compound  space group  system  functional  calculated band gap Eg [eV]
AuCrSe2  R3m  -  HSE06 hybrid DFT  0.62
Sn7Pd5  I4mm  -4.5% uniaxial strain along [100], other dimensions held  optB88-vdW  0.00